clean AlN(10-10) surface, surface Al atom (bonded to 3 N, and to N of the adsorbate; level with the adsorbate-free surface's top heavy atom; Al-N 1.80 to 1.89 Å, Al-adsorbate N 2.00 Å; one of 3 alike) beside reacted Ta(NMe2)5 (split into C8H24N4Ta (on Al and N) and C2H6N (on Al)), coverage 0.59 per nm² / HSE06 ΔSCF on r²SCAN+rVV10 geometries (remark: its lab check passed, but had no case like this; other products may be lower) / Al 2p3/2 binding energy shift relative to the substrate peak 0.19 eV